According to DFT (r2SCAN), AlBTa4 (P4/mcc, tetragonal) has a bulk modulus K of 215 GPa.